{"formula": "low-density amorphous InGaZnO4 (5.53 g/cm³)", "case": "O atom (bonded to 1 In, 1 Ga and 1 Zn; 2.67 Å from the defect) at an O vacancy (charge 0; the missing O was bonded to 1 In, 1 Ga and 2 Zn; nearest metals Ga at 1.6 Å, Zn at 1.8 Å, In at 2.2 Å, Zn at 2.6 Å and Ga at 3.5 Å)", "xc": "HSE06 on r²SCAN geometries", "remark": "such values missed their lab check; a learned potential made the glass; the sign means little, as η is near 1", "quadrupole coupling C_Q of ¹⁷O [MHz]": 5.84}